Simulation summary

Compound  Symmetry  Functional  E_form [eV/atom]
trigonal VNb5CN5  #156  DFT (PBEsol)  -1.13